{"compound": "orthorhombic LiTaS3", "space_group": "Pnma, No. 62", "system": "(010) in-plane biaxial strain of +3%, no out-of-plane cell relaxation", "method": "PBEsol", "mean electron effective mass [electron masses]": 0.72}
{"compound": "monoclinic C4H9NO4Se", "space_group": "Pc, No. 7", "method": "r2SCAN+D3(BJ)", "mean electron effective mass [electron masses]": 2.67}